tungsten carbide [#187], WC-type phase, hydrostatically compressed to 4 GPa, then stretched along [0001], other stresses kept at their preload values, stress and strain measured from the preloaded state; r2SCAN (remark: past the first instability in r2SCAN); distance between the W-C neighbours that the load stretches most (at 30% tensile strain) 2.437 Å; distance between the W-C neighbours that the load stretches most (at 32.5% tensile strain) 2.460 Å; distance between the W-C neighbours that the load stretches most (at 35% tensile strain) 2.481 Å